First-principles data

We ran HSE06+D3 on AuPS2 [Cm] (+1.6% uniaxial strain along [001]) and found that its theoretical minimum direct band gap is 1.240 eV, its strain energy is 0.883 meV per atom and its uniaxial stress (tension positive) is 0.855 GPa.
We ran MACE-MPA-0 (machine-learned potential) on FeCo4Zn3 [P4/mmm] (remark: without LO-TO splitting) and found that its top zone-centre optical mode is 233 cm-1.
We ran PET-MAD-S 1.6+D3(BJ) (machine-learned potential) on PtAgNaF6 [P312] and found that its formation energy per atom is -1.84 eV per atom.
When AgCuMgSiSe4 [I-4] is calculated with r2SCAN (remark: without LO-TO splitting), the top zone-centre optical mode is 403 cm-1.
We ran MS-PBEl on InScLa2O6 [R-3] and found that its electron band mass is 3.31 m_0.
When SrCu2In2 [I4/mmm] is calculated with BEEF-vdW, the theoretical band gap is 0.00 eV.
When AlV3 [P4/mmm] is calculated with PET-OMat-S (machine-learned potential), the average volume per atom is 14.0 Å3/atom.
When Ti5Au [Cmmm] is calculated with PET-MAD-S 1.6 (machine-learned potential), the lowest q = 0 optical phonon frequency ν_opt (minus sign if imaginary) is 85.78 cm-1.
When Hf2ZrRh [P4/mmm] (+1.6% uniaxial strain along [110]) is calculated with PBEsol, the electronic DOS in a window of about ±0.2 eV centered on the Fermi energy is 0.906 states/eV per atom, the ⟨vF⟩ is 3.547 10⁵ m/s, the strain energy is 2.031 meV per atom and the uniaxial stress (tension positive) is 2.118 GPa.
When Hf3Te2 [I4/mmm] is calculated with RPA@r2SCAN, the formation energy per atom is -0.65 eV per atom.
When CuLa2LiO2S2 [P-4m2] is calculated with r2SCAN, the theoretical minimum direct band gap is 2.417 eV.
When GaZr2Mg [P4/mmm] is calculated with PBEsol (remark: without LO-TO splitting), the top zone-centre optical mode is 311 cm-1.